Calculations on the (11-20) face of BiDy2PrCs4SeS7 (R3m) with DFT-r2SCAN yield an E_surf of 0.5 J/m2.